isolated system of one neutral tellurium atom and one neutral tungsten atom, lowest electronic state found, classical scattering by the repulsive part of the potential, W striking Te at rest, by laboratory energy | scalar-relativistic r2SCAN (remark: not checked against measurements) | nuclear contribution to the stopping cross section at 244 eV 680 eV Å² | nuclear contribution to the stopping cross section at 732 eV 1310 eV Å² | nuclear contribution to the stopping cross section at 2441 eV 2490 eV Å² | nuclear contribution to the stopping cross section at 7322 eV 4210 eV Å²
isolated system of one neutral carbon atom and one neutral bismuth atom, lowest electronic state found, classical scattering by the repulsive part of the potential, C striking Bi at rest, by laboratory energy | scalar-relativistic r2SCAN (remark: not checked against measurements) | nuclear contribution to the stopping cross section at 106 eV 34.1 eV Å² | nuclear contribution to the stopping cross section at 317 eV 59.6 eV Å² | nuclear contribution to the stopping cross section at 1057 eV 97.9 eV Å² | nuclear contribution to the stopping cross section at 3172 eV 135 eV Å²